{"formula": "Ga8 Pt1 Y2", "sg": "P4/mmm", "xc": "r2SCAN", "color coordinate L*": 83, "a*": 1, "b*": -2, "CIELAB chroma C*": 2}
{"formula": "In1 Rh4 Ti3", "sg": "Pmma", "xc": "r2SCAN", "color coordinate L*": 75, "a*": 0.00, "b*": -4, "CIELAB chroma C*": 4}
{"formula": "In1 Sb2 Zn2", "sg": "I4/mmm", "xc": "r2SCAN+rVV10", "color coordinate L*": 74, "a*": 6, "b*": -13, "CIELAB chroma C*": 14}
{"formula": "Au1 Ga1 Sc1 Zn1", "sg": "F-43m", "xc": "r2SCAN", "color coordinate L*": 81, "a*": 4, "b*": 0.00, "CIELAB chroma C*": 4}